Simulation summary

At the PBE level, monoclinic Zn2As3I (C2/c, #15) (-0.75% uniaxial deformation along [010]) shows a computed minimum direct band gap of 1.202 eV.